formula & space group & system & functional & result \\
\hline
HfTiAsP & P-6m2 & - & PET-OMat-S (machine-learned potential) & enthalpy of formation -1.15 eV atom⁻¹ \\
VWSi₄ & P4/mmm & Ga incorporated on the Si sublattice (next to 5 Si, 1 V and 4 W), 1/16 substitution & PBEsol & energy of substitution 0.97 eV \\
SrAu₂Al₂ & P4/nmm & - & r²SCAN & cell length a 4.474 angstrom; c-axis lattice parameter 10.60 angstrom \\
SnGeSe2S2 & P1 & - & rev-vdW-DF2 & average volume per atom 27.5 Å3/atom \\